Simulation summary

Crystal, Symmetry, Functional, Formation energy [eV/atom]
In1 Pd1 Sr1, P-62m, r2SCAN, -0.69